Computed values

Task: estimate the LDA result for ZrTiS6 in Pm.
Answer: mixing energy relative to ZrS3 and TiS3 in the P21/m structure 16.78 meV atom⁻¹ and highest Gamma-point phonon wavenumber of the calculated cell 531.3 cm⁻¹